Computed values

crystal	symmetry	case	theory	remark	highest Γ-point phonon frequency [cm⁻¹]	expt.
Sc4S3O4	Amm2	-	SevenNet-0+D3(BJ) (machine-learned potential)	without LO-TO splitting	578	-
HgCd2MgS4	Pm	uniaxial [001] strain of +1.2%	DFT-r2SCAN	without LO-TO splitting	334	-
PbIn2ZnCl6	R3	-	DFT-HSE06	without LO-TO splitting	267	-
Lu3ScS8	P1	on the lattice of YLu3S8	DFT-r2SCAN	without LO-TO splitting	510	-
PbGe4O9	C2	-	DFT-r2SCAN	without LO-TO splitting	918	-
GaCuAg2F6	C2/m	-	DFT-r2SCAN	without LO-TO splitting	577	-
ZrS3	P21/m	+2% uniaxial strain along [100]	PET-OMat-S+D3(BJ) (machine-learned potential)	without LO-TO splitting	516	unstrained ZrS3 (P21/m): highest zone-centre phonon 527 cm⁻¹ (298 K, Ag mode, Raman)
TaYAs	I4/mmm	biaxial ε_∥ = +2.25%, (001) plane	PET-OMAD-S (machine-learned potential)	without LO-TO splitting	200	-